{"compound": "melt-quenched amorphous InGaZnO4 (quench rate 270 K/ps)", "system": "O atom (bonded to 1 In, 2 Ga and 1 Zn; to 1 In and 2 Ga without the defect; 3.92 Å from the defect) at an O vacancy holding one H (charge +1; as H on metal; the missing O was bonded to 1 In and 3 Zn; nearest metals Zn at 1.9 Å, Zn at 1.9 Å, Zn at 2.3 Å, In at 2.4 Å and Ga at 3.6 Å)", "method": "r²SCAN", "remark": "such values missed their lab check; a learned potential made the glass", "¹⁷O quadrupolar coupling constant C_Q [MHz]": 2.86, "EFG asymmetry parameter η": 0.54}